DFT results

At the a learned potential (on structures that it relaxed and DFT didn't) level, monoclinic Y₄Ga₂O₉ (P2₁/c) (ion: H, by: interstitial, directions: 3) shows an Em (H_i, 3D, MLIP) of 0.924 eV.
According to a learned potential (on structures that it relaxed and DFT didn't), rhombohedral MgHfO₃ (R3c) (ion: H, by: interstitial, directions: 3) has an Em (H_i, 3D, MLIP) of 0.752 eV.
At the a learned potential (on structures that it relaxed and DFT didn't) level, orthorhombic ScVO₃ (Pnma) (ion: H, by: interstitial, directions: 3) shows an Em (H_i, 3D, MLIP) of 0.87 eV.